Simulation summary

10-µm-thick wurtzite SiC drift layer doped at 3×10¹⁵ cm⁻³ by Quantum ESPRESSO (PBE) (remark: an upper limit) -> log₁₀ of the tunnelling current density J_t at the breakdown voltage -20 A/cm²